Within VASP (r²SCAN) with the Fermi model, 60 nm of Ge with 1.5×10²⁰ cm⁻³ Ga on 1×10¹⁸ cm⁻³ As, after 40 s at 750 °C is found to have a N_active at the surface of 15.0 10¹⁹ cm⁻³.
diffused junction in Ge (N_P = 4×10²⁰ cm⁻³ in a 15 nm starting layer, substrate N_Ga = 1×10¹⁷ cm⁻³, T_anneal = 800 °C, t_anneal = 10 s) was studied in VASP (LDA), where its N_active at the surface equals 7.38 10¹⁹ cm⁻³.